First-principles data

Within r2SCAN with HSE06 band edges, P replacing Si (PSi) in Al4SiC4 (P63mc) is found to have a charge-state transition level (1+/0) referenced to the VBM of 1.91 eV and a charge-state transition level (1+/0) under the CBM of 0.02 eV.

Within hybrid DFT (HSE06), Hg on Ag's site in Ag2HgSnSe4 (Pmn21) is found to have a charge-state transition level (1+/0) referenced to the VBM of 0.47 eV and a charge-state transition level (1+/0) under the CBM of 0.00 eV.